At the r²SCAN+rVV10 level, the reaction Ti-O + NH3 → Ti-NH2 + H-O of one molecule with one Ti-O bond in SrTiO₃ in the amorphous state (at one 1.78 Å bond picked as typical, with the attacked Ti bonded to 4 O, and the leaving O to 1 Ti and 3 Sr at angles of 99°, 108° and 133° to the bond, in the product) (remark: a learned potential made the glass; other bonds change too; the attacked bond doesn't fully break) shows a distance from the attacked Ti to the leaving O of 2.03 Å, a distance from the attacked Ti to the molecule's N of 2.16 Å, a distance from the molecule's N to the transferred H of 2.46 Å and a distance from the leaving O to the transferred H of 1.01 Å.

At the r²SCAN+rVV10 level, the reaction Ti-O + CH3OH → Ti-OCH3 + H-O of one molecule with one Ti-O bond in amorphous TiO2 (at one 1.95 Å bond picked as typical, with the attacked Ti bonded to 6 O, and the leaving O to 3 Ti at angles of 107° and 135° to the bond, with the molecule beside it, before it reacts) (remark: a learned potential made the glass; other bonds change too) shows a distance from the attacked Ti to the leaving O of 2.06 Å, a distance from the attacked Ti to the molecule's O of 4.32 Å, a distance from the molecule's O to the transferred H of 1.02 Å and a distance from the leaving O to the transferred H of 3.90 Å.